DFT (PBE) predicts that the (010) Sc3InAlN5 surface (space group Imm2) (6.8 Å film) has a calculated E_g^dir of 1.224 eV.
DFT (r2SCAN) predicts that a sheet of In2SeS (space group P-3m1) (1 layer) (remark: doubtful: it includes the strain energy of another functional's geometry) has a formation energy from the elements of -0.68 eV atom⁻¹.
DFT (r2SCAN) gives the (11-20) facet of millerite (NiS) (9.4 Å film) an E_surf of 0.68 J/m^2.
SevenNet-l3i5 (machine-learned potential) gives Cd2Zn3S3Te2 (space group R3m) a lowest zone-centre optic mode frequency (negative when imaginary) of 25.36 1/cm.